Si(110) with top-site H termination (one H per top Si atom) and 7.2 I per nm² substituted for H, reaction H(surface) + HI(g) → I(surface) + H2(g), lateral cell area of 1.25 nm² by r2SCAN+rVV10 (remark: this method missed its lab check on metals; a rebuilt layer, which a real surface needn't reach) → mean ΔE_rxn from zero up to this coverage -0.65 eV, average reaction energy from 4.8 per nm² to this coverage -0.41 eV
TiSi2 (Fddd), cleavage along the (111) plane, C54, lattice parameters b < a < c, cleaved between adjacent Si planes spaced 0.93 Å apart by DFT-r2SCAN → dangling-bond density of the as-cut surface 48.8 per nm², longitudinal elastic constant normal to the plane 308 GPa
BN (F-43m), PKA on the B sublattice, PKA bonded to 4 N, 184-atom supercell, T = 0 K, recoil about 3° off [-1-1-1] and 68° from the direction to a bonded neighbor, impact parameter 0.2 Å with the N atom 4.7 Å ahead, single trajectory at a PKA energy of 61.6 eV by r2SCAN molecular dynamics → E_kin of the PKA at 2.04 fs 57.43 eV, E_kin of the PKA at 3.07 fs 53.99 eV, E_kin of the PKA at 4.5 fs 48.55 eV, E_kin of the PKA at 6.78 fs 41.37 eV, E_kin of the PKA at 10.09 fs 39.00 eV, E_kin of the PKA at 15 fs 0.44 eV
2H-MoTe2 (P63/mmc), Ir on Mo's site by DFT-HSE06 (remark: spin-orbit coupling matters here, and is left out; less sure for a partly filled d or f shell) → ε(+/0) − E_v 0.35 eV, E_c − ε(+/0) 0.86 eV, ε(0/−) − E_v 0.82 eV, E_c − ε(0/−) 0.39 eV